Simulation summary

| compound | case | method | shortest bond from adsorbate I to surface Cu [Å] | largest change in I-C bond length on adsorption [Å] | largest change in C-H bond length on adsorption [Å] |
|---|---|---|---|---|---|
| CH₃I adsorbed on the bare (111) facet of Cu | coverage 1.14 per nm², intact | r²SCAN+rVV10 | 2.73 | 0.039 | 0.004 |